Q: What does r2SCAN+rVV10//rev-vdW-DF2 give for the reaction Si2H6* + Br* → SiH3SiH2* + HBr* on the Mo(111) surface (remark: not checked against measurements)?
A: The energy change of the surface reaction, each species adsorbed on its own is 1.00 eV.

Q: What does r2SCAN+rVV10 give for the reaction C2H5S* + H2O → EtSH + OH* at a full inhibitor layer of ethanethiol (bound by EtSH → C2H5S* + ½ H2; 6.3 per nm²) on bare Ru(0001) (1.57 nm² cell) (remark: this method missed its lab check on layers' densities and losses)?
A: The adsorbed-product state energy with respect to the isolated reactants is 0.70 eV, the net reaction energy with reactants and products at infinite separation is 1.15 eV and the gaseous product desorption energy is 0.45 eV.

Task: estimate the optB88-vdW//rev-vdW-DF2 result for CCHCHC(C)O* dissociation to CCHCHCC* + O* at the (211) surface of rhodium (remark: not checked against measurements).
Answer: energy change of the surface reaction, each species adsorbed on its own 0.12 eV

Q: What does r2SCAN+rVV10//rev-vdW-DF2 give for the surface reaction SiF2* → SiF* + F* on the Si-terminated MnP-type RhSi(011) surface (axes b < a < c) (remark: not checked against measurements)?
A: The energy change of the surface reaction, each species adsorbed on its own is 0.19 eV.

Q: What does optB88-vdW//rev-vdW-DF2 give for the surface step SiCH3* + H* → CH4* + Si* over Si-terminated NiSi2(111) (remark: not checked against measurements)?
A: The energy change of the surface reaction, each species adsorbed on its own is -0.10 eV.

Task: estimate the PBE0-D3(BJ) on r2SCAN+rVV10 geometries result for the reaction Si-N + CH3OH → Si-OCH3 + H-N of one molecule with one Si-N bond in hydrogenated amorphous silicon carbonitride (a-SiCN:H, 39 at.% H, Si36N22C28H54 cell) (one 1.75 Å Si-N bond singled out for a low TS, attacked Si center bearing 1 H and 3 N, outgoing N attached to 3 Si with its other bonds 113° and 122° from the one that breaks) (remark: the same calculation in r2SCAN+rVV10 missed its lab check on reaction energies; the glass is a bond-switching model).
Answer: energy change on reaction, starting from the free gas and the gas-free glass (negative when favoured) -0.38 eV

Q: What does r2SCAN+rVV10//rev-vdW-DF2 give for the reaction Ti(NH3)CpCl3* → Ti(HCl)(NH2)CpCl2* on N/Ti-terminated TiN(100) (remark: this method puts whole depositions too far uphill)?
A: The energy change of the surface reaction, each species adsorbed on its own is 1.23 eV.

Q: What does r2SCAN+rVV10 give for the reaction O-H* + MoO2Cl2 → O-MoO2Cl* + HCl at a full inhibitor layer of butylphosphonic acid (bound by BuPO3H2 + OH* → PC4H10O3* + H2O; 0.7 per nm²) on amorphous SiO2 with a methylated surface, used as a model of SiOCH, having 2.8 Si-CH3 and 1.4 OH per square nanometer (in-plane cell area 1.45 nm²) (remark: not checked against measurements; one patch of a glass that a learned potential made; the separated products may be too high; the slab may have a lower form)?
A: The net reaction energy with reactants and products at infinite separation is 0.51 eV.

Q: What does r2SCAN+rVV10//rev-vdW-DF2 give for the reaction SiOH* → OH* + Si* on Si-terminated hexagonal MoSi2(10-11) (remark: not checked against measurements)?
A: The energy change of the surface reaction, each species adsorbed on its own is -0.22 eV.

Task: estimate the rev-vdW-DF2//r2SCAN+rVV10 result for the reaction Hf(OiPr)4 → Hf(OiPr)3* + OiPr* (Hf(OiPr)4 = tetraisopropoxohafnium) at a full inhibitor layer of bis(dimethylamino)dimethylsilane (bound by SiMe2(NMe2)2 → SiC4H12N* + C2H6N*; 1.3 per nm²) on pristine W(110) (in-plane cell area 1.48 nm²) (remark: not checked against measurements; the inhibitors move aside, over an unknown barrier).
Answer: adsorbed-product state energy with respect to the isolated reactants 0.64 eV

Task: estimate the r2SCAN+rVV10 result for the reaction GeH4 → GeH3* + H* (with the H going to the surface's N, opening one of the surface's Si-N bonds) on amorphous Si3N4 film surface with NH2 and NH site densities of 4.3 and 4.3 nm⁻², respectively (in-plane cell area 1.16 nm²) (remark: not checked against measurements; its edge-sharing tetrahedra may be unusually reactive; one patch of a glass that a learned potential made; the slab has a lower form).
Answer: adsorbed-product state energy with respect to the isolated reactants -0.01 eV

Q: What does rev-vdW-DF2 give for the formation of surface-bound C6H6 and H from adsorbed cyclo[CH2CHCHCHCHCH] on Ir(111) (remark: not checked against measurements)?
A: The energy change of the surface reaction, each species adsorbed on its own is -0.47 eV.